crystal	system	functional	remark	result
fluorinated wurtzite-phase ZnO(10$\bar{1}$0) carrying 11.9 F/nm²	surface Zn atom (bonded to O and 2 F, and to O of the adsorbate; 0.9 Å below the adsorbate-free surface's top heavy atom) beside intact adsorbed MeOH, at a coverage of 0.75/nm²	r2SCAN ΔSCF on r2SCAN+rVV10 geometries	its lab check passed, but had no case like this; the surface is metastable, as it has a lower form	zinc 2p3/2 core-electron binding energy shift (ΔCEBE) from the same level in the substrate -0.01 eV; initial-state component of the Zn 2p3/2 binding energy shift with respect to the substrate line -0.75 eV; final-state (screening) contribution to the Zn 2p3/2 binding energy shift from the substrate line 0.74 eV
($\bar{1}$11)-oriented monoclinic HfO$_{2}$ after surface hydroxylation (2.3 × 10¹⁴ terminal and 2.3 × 10¹⁴ bridging OH groups/cm²)	Zn atom (bonded to 2 C, and to O and Hf of the surface) of intact adsorbed ZnMe2, at a coverage of 0.76/nm²	HSE06 ΔSCF on r2SCAN+rVV10 geometries	not checked against measurements	core-level Zn 2p3/2 binding-energy shift (relative to Zn bonded to 2 C in gaseous ZnMe2) -1.86 eV